{"compound": "Zr4Mo7Ge6", "space_group": "Im-3m", "method": "PBEsol", "formation energy per atom [eV/atom]": -0.27}
{"compound": "CaScTl6", "space_group": "P4/mmm", "method": "r2SCAN", "formation energy per atom [eV/atom]": -0.20}
{"compound": "C4H4Cl2", "space_group": "P-1", "method": "r²SCAN+D4", "remark": "doubtful: it includes the strain energy of another functional's geometry", "formation energy per atom [eV/atom]": -0.08}
{"compound": "U2NBiSe2", "space_group": "P-4m2", "method": "rVV10", "formation energy per atom [eV/atom]": -0.46}